Hf(NH2)F2 adsorbed on Hf/N-terminated HfN(100); rev-vdW-DF2; minimum adsorbate–surface Hf–N distance 2.22 Å; nearest-neighbor distance from adsorbate Hf to surface Hf 3.19 Å; minimum adsorbate–surface F–Hf distance 2.14 Å; minimum adsorbate–surface N–Hf distance 2.25 Å; r_max(Hf–F), adsorbate-internal bonds 2.10 Å; intramolecular Hf–N bond length of the adsorbed species 2.19 Å
HfCp(NMe2)3 adsorbed on bare β-Mo2N(001), coverage 0.69 per nm², intact; vdW-DF2 (remark: partly dissociated, with a bond stretched by over 18%; the surface is metastable, as it has a lower form); shortest Hf-N bond length between adsorbate and surface 2.39 Å